Computed values

1. tetragonal Mn4Ni2In (space group P4/mmm): r2SCAN density 6.96 g/cm³, energy above competing phases 150 meV/atom, cohesive energy 3.55 eV/atom, states at Fermi level 0.40 per eV per atom
2. rhombohedral CrWO3 (space group R32): r2SCAN+U net magnetic moment 0.0 μB/atom
3. monoclinic NiSnO2(OH)2 (space group P2_1): LDA volume 8 Å³/atom
4. Ca3Rh8B6 (space group Fmmm): PBE bulk modulus 169 GPa